Calculated properties

HSE06 on r2SCAN geometries run on low-quartz SiO2(0001) slab, 9.7 geminal silanols per nm², after OH → Cl exchange at 0.7 per nm², recoil ejection of SiCl(OH) from the surface, SiCl(OH) recoiling as a unit along the outward normal, bound to the surface by 2 Si–O bonds, its Si initially 1.60 Å below the uppermost atom, 1.44 nm² supercell at 0 K (remark: not checked against measurements) finished: unrelaxed removal energy of neutral SiCl(OH) (all atoms fixed) = 10.71 eV
DFT (r2SCAN) run on Mn-doped Si (Fd-3m, 3.9×10²⁰ cm⁻³, 0.781 at.% substitutional Mn), neutral dopants in a periodic supercell, undoped r2SCAN lattice parameters, without SOC (remark: not checked against measurements; the valence band edge is ill-defined) finished: computed mean energy of the lowest majority-spin impurity band in the gap above the valence band edge = 0.19 eV, computed onset of the lowest majority-spin impurity band in the gap relative to E_VBM = 0.01 eV, computed majority-spin lowest impurity band in the gap, top above the valence band maximum = 0.67 eV, fractional occupation of the lowest-energy majority-spin impurity band in the gap = 91 %, localization on Mn of the lowest majority-spin impurity band in the gap = 32 %, percentage of the lowest majority-spin in-gap impurity band on the neighbors of Mn = 26 %
HSE06-D3(BJ)//r2SCAN+rVV10 run on otherwise clean Si0.5Ge0.5(001)-(2×1) strained to the Si lattice constant (−2.0%), reaction BCl* → B* + Cl* (decomposition of an adsorbed fragment; the group's Cl moves to a surface Si atom that is two bonds from its site) bridging the two atoms of one dimer (Si and Si), A = 2.36 nm² per surface cell (remark: r2SCAN+rVV10 missed its lab check on barriers; may be too high, as neighbouring dimers tilt alike at a saddle; one random arrangement of the alloy) finished: E_a = 1.15 eV, reverse activation barrier E_a(rev) = 0.68 eV
HSE06 on r2SCAN geometries run on amorphous gallium-zinc oxide (1:2 Ga:Zn), Zn atom (bonded to 4 O; 3.12 Å from the defect) at interstitial H (charge +1; as a hydroxyl; nearest metals Zn at 2.3 Å, Zn at 2.5 Å, Ga at 2.6 Å, Zn at 2.8 Å and Ga at 2.9 Å) (remark: such values missed their lab check; a learned potential made the glass; includes a lasting rearrangement of the glass) finished: C_Q(⁶⁷Zn) = 26.1 MHz
RPBE on rescaled r2SCAN geometries run on tetragonal Ta2Si (No. 140), freestanding 0.41 nm thick membrane with (100) surface orientation, made, 4 atomic planes, both outermost planes Si, [001] transport at 300 K (remark: not checked against measurements) finished: ballistic conductance normalised to width = 4.56 G₀/nm, Sharvin conductance per unit area = 0.852 ×10¹⁵ S/m², bulk-normalized ballistic conductance per area = 1.72, relative conductivity σ/σ_bulk (constant-τ approximation, same τ for both) = 1.91
LAK on r2SCAN geometries run on amorphous In-Ga-Zn-O (In:Ga:Zn = 3:1:1), Zn atom (bonded to 4 O; 3.77 Å from the defect) at an O vacancy holding two H (charge +2; as one H on metal and a hydroxyl; the missing O was bonded to 1 In and 2 Ga; nearest metals Ga at 1.9 Å, Ga at 2.2 Å, In at 2.8 Å, In at 3.4 Å and In at 3.5 Å) (remark: such values missed their lab check; a learned potential made the glass) finished: C_Q(⁶⁷Zn) = -20.3 MHz
transition-state theory on rev-vdW-DF2//r2SCAN+rVV10 run on Ge(111) surface with each topmost Ge atom bonded to one H atom, etch step (*Ge)Si(OH)3 + H2O(g) → *GeH + Si(OH)4(g) (H2O breaking the last Si-Ge back bond), simulation cell of 1.25 nm² (remark: r2SCAN+rVV10 missed its lab check on barriers) finished: log₁₀[r(1 Torr, 25 °C)/s⁻¹] for reaction from the gas phase (r per free site) = -10.4, log₁₀[r(1 Torr, 250 °C)/s⁻¹] for reaction from the gas phase (r per free site) = -5.1, log₁₀[r(1 Torr, 600 °C)/s⁻¹] for reaction from the gas phase (r per free site) = -2.2, decadic logarithm of the barrier-crossing rate constant in s⁻¹ from the adsorbed state at 25 °C = -6.8, decadic logarithm of the barrier-crossing rate constant in s⁻¹ from the adsorbed state at 250 °C = 1.3, decadic logarithm of the barrier-crossing rate constant in s⁻¹ from the adsorbed state at 600 °C = 5.6
ωB97M-V//ωB97X-D3(BJ) run on product complex of the gas-phase protolysis Ni(acac)2 + HI → Ni(acac)I + Hacac, triplet; Hacac: acetylacetone (enol), acac: acetylacetonate (remark: not checked against measurements; a ground state's spin is unsure) finished: relative enthalpy ΔH at 298 K (isolated reactants taken as zero) = -81.1 kJ/mol
r2SCAN on HSE06 geometries run on α-Al2O3 (No. 167), (C_O + Ca_Al) complex, charge 0, spin 1/2, about C1 symmetry, nucleus: O with 4 Al at 1.85 to 1.96 Å, 2.58 Å from the atom with the most spin (remark: this charge is never the stable one; in a test radical the isotropic part was over 25% off the all-electron value) finished: isotropic ¹⁷O HFCC = -28.0 MHz, uniaxial hyperfine constant b of the oxygen-17 nucleus (A∥ = a + 2b) = -7.66 MHz
r2SCAN on HSE06 geometries run on antiferrodistortive SrTiO3, Ir_Ti, charge +2, spin 3/2, about C1 symmetry, nucleus: O with 1 Ir at 1.92 Å, 1 Ti at 2.06 Å and 2 Sr at 2.69 to 2.72 Å, 1.92 Å from the atom with the most spin (remark: some of the distortion may be the host's own; in a test radical the isotropic part was over 25% off the all-electron value) finished: isotropic ¹⁷O HFCC = -6.81 MHz, uniaxial hyperfine constant b of the oxygen-17 nucleus (A∥ = a + 2b) = 4.90 MHz
DFT (r2SCAN) run on cubic Sc2O3, P_i diffusion, path: the lowest for long-range travel, charge -1 (remark: a rival form or path lies close; not checked against measurements) finished: activation volume for migration (positive when the barrier increases with pressure) = 2.3 Å³, lowest slope of migration energy vs. tensile biaxial strain in the (001) plane among hop orientations = -82 meV/%, biaxial strain sensitivity of the activation energy for migration, (001) plane, tension positive, signed maximum over orientations = 73 meV/%, (∂E_m/∂ε)_min over orientations, uniaxial stress along [110], tension positive = -136 meV/%, highest change in migration barrier per unit tensile strain over all orientations, uniaxial stress along [110] = 73 meV/%
DFT (r2SCAN) run on monoclinic HfO2 (No. 14), (Y_Hf + Cu_i) complex, charge state +2 (remark: such values missed their lab check) finished: initial-state O 1s core-level binding-energy shift relative to the perfect crystal (single atom 3.1 Å from the defect center, lower value of the 2 inequivalent sites at that distance) = 0.46 eV, oxygen 1s initial-state chemical shift in binding energy, referenced to the perfect lattice and averaged over the 2 atoms in the higher-valued of 2 distinct sets lying 3.1 Å from the centre of the defect = 1.81 eV, initial-state O 1s BE shift vs. pristine bulk (one atom, 3.4 Å from defect center) = 0.21 eV, initial-state O 1s BE shift vs. pristine bulk (one atom, 3.6 Å from defect center) = 0.12 eV, initial-state O 1s BE shift vs. pristine bulk (one atom, 4.1 Å from defect center) = 0.67 eV, initial-state O 1s BE shift vs. pristine bulk (one atom, 4.7 Å from defect center) = 0.64 eV
r2SCAN with half a core hole run on amorphous InGaZnO4 generated with a cooling rate of 3 K/ps, O atom (neighbours Ga at 1.77 Å (which has 4 O), Zn at 1.94 Å (4 O), In at 2.15 Å (5 O); 1.8 Å from the defect) at an O vacancy (charge +2; the missing O was bonded to 1 In, 1 Ga and 1 Zn; nearest metals Ga at 2.2 Å, In at 2.3 Å, Zn at 2.3 Å, Zn at 2.7 Å and Zn at 3.2 Å) (remark: such values missed their lab check; a learned potential made the glass) finished: O K-edge XAS onset shift vs. the same atom in the defect-free structure = -0.33 eV, O K-edge NEXAFS centroid shift referenced to the same atom without the defect = 0.23 eV
ωB97M-V/SMD//B3LYP-D4 run on third transition state in the aqueous cleavage of the Si-Si bond of SiH(OH)-Si on an edge of a ten-atom cage cut from silicon and capped with H, as on a (100) face (a cluster model of silicon) by water (helped by H3PO4), 3 further explicit waters, etchant at 1 mol/L, associative path; at this point: 2 H transfers finished: IAO atomic charge at the Si centre = 1.24 e, q_IAO(leaving Si) = -0.23 e
DFT (PBEsol) run on hexagonal Co (No. 194), biaxial tension, ε_xx = ε_yy, σ_zz = 0, z ⊥ (0001) finished: smallest elastic wave modulus when biaxially strained by 10% = 3.7 GPa
a collision-limit estimate on r2SCAN-D4//PBE0-D3(BJ) with Lindemann falloff run on the gas-phase reaction cyclo[C(CHCHO)CHCHCHCH] → cyclo[C(CHCO)CHCHCHCH] + H (remark: not checked against measurements) finished: log k upper limit (base 10, k in s⁻¹) at 300 °C and 100 Pa N2 = -8.9
DFT (r2SCAN) run on beta-Ga2O3 (No. 12), (Zr_Ga + Vac_O) complex, mean bond lengths 2.00 Å to the 6 O neighbours of the Ga site and 1.87 Å to the 3 Ga neighbours of the O site, net magnetization 0 μB at charge +1 and 1 μB at charge 0 (remark: the pair isn't bound at some charges; one charge would lose its carrier to a band; such values missed their lab check) finished: reorganisation energy λ for q = +1, starting at the q = 0 equilibrium geometry = 1.14 eV, Huang–Rhys S of the final charge state +1 after a vertical transition at the geometry of charge state 0 = 47, effective phonon energy ħΩ in charge state +1, along the +1/0 configuration coordinate = 19 meV, effective phonon energy ħΩ in charge state 0, along the +1/0 configuration coordinate = 25 meV
LC-ωPBE-D3(BJ)/SMD//B3LYP-D4 run on HO2⁻-mediated cleavage of the Si-N bond of the silicon nitride cluster model Si(NHSiH3)(NH2)2-NHSiH3 in water, the O-O bond of HO2⁻ staying intact, associative pathway, 3 additional explicit waters, etchant concentration 1 mol/L (remark: this method missed its lab check) finished: relative Gibbs energy of the pre-reactive complex (25 °C, separated reactants as zero) = 20.8 kJ/mol, Gibbs free energy change for forming the intermediate adduct from the separated reactants at 25 °C = 42.4 kJ/mol, free-energy change from the separated reactants to the second transition state (Si–N bond scission accompanied by hydrogen transfer) at 25 °C = 56.9 kJ/mol, G_rel of the product complex (25 °C, reference: infinitely separated reactants) = -16.5 kJ/mol
LAK on r2SCAN geometries run on amorphous In-Ga-Zn-O (In:Ga:Zn = 1:3:2), O atom (bonded to 3 Ga; 2.86 Å from the defect) at interstitial H (charge +1; as a hydroxyl; nearest metals Ga at 2.4 Å, In at 2.5 Å, In at 2.5 Å, Zn at 2.7 Å and Ga at 2.9 Å) (remark: such values missed their lab check; a learned potential made the glass) finished: ¹⁷O quadrupole coupling constant (C_Q) = 5.47 MHz
DFT (r2SCAN) run on amorphous TiN with one added Mg atom, initially placed in the largest voids and relaxed, averaged over sites (remark: this method missed its lab check; a learned potential made the glass; an estimate, as the glass settled further at some sites; single hops understate the barrier to diffusion) finished: transition-state solution energy for the easiest hop, relative to bulk magnesium = 2.02 eV
optB86b-vdW on r2SCAN geometries run on hexagonal Pd2Si (No. 189), solute Na atoms, rich limits from the elemental reference phases or the onset of spontaneous vacancy formation, neglecting secondary compound phases (remark: not checked against measurements) finished: activation energy for interstitial diffusion at equilibrium under Pd-rich conditions, referenced to the most stable site = 3.84 eV, activation energy for interstitial diffusion at equilibrium under Si-rich conditions, referenced to the most stable site = 3.83 eV
optB86b-vdW on r2SCAN geometries run on hexagonal Ti5Si3 (No. 193), solute Fe atoms, rich limits from the elemental reference phases or the onset of spontaneous vacancy formation, neglecting secondary compound phases (remark: not checked against measurements) finished: activation energy for interstitial diffusion at equilibrium under Ti-rich conditions, referenced to the most stable site = 0.95 eV, activation energy for interstitial diffusion at equilibrium under Si-rich conditions, referenced to the most stable site = 1.64 eV
LAK on r2SCAN geometries run on amorphous gallium-zinc oxide (1:1 Ga:Zn), O atom (bonded to 2 Ga and 1 Zn; 3.15 Å from the defect) at interstitial H (charge -1; as a hydroxyl; nearest metals Zn at 2.2 Å, Zn at 2.3 Å, Zn at 2.4 Å, Zn at 2.5 Å and Zn at 2.8 Å) (remark: such values missed their lab check; a learned potential made the glass; metals trap two of the electrons; includes a lasting rearrangement of the glass) finished: ¹⁷O quadrupole coupling constant (C_Q) = 4.94 MHz
PBEsol on HSE06 geometries run on tetragonal rutile SnO2, (Zn_Sn + Zn_Sn) complex, charge -3, spin 1/2, about Cs symmetry, nucleus: Sn with 6 O at 2.05 to 2.07 Å, 4.81 Å from the atom with the most spin, mean of 2 alike (remark: a mean over unlike nuclei or directions; another electronic state than HSE06's; the isotropic part lacks core polarization) finished: isotropic ¹¹⁹Sn hyperfine coupling constant A_iso = 19.8 MHz, ¹¹⁹Sn dipolar hyperfine coupling T (A∥ = a_iso + 2T) = -0.38 MHz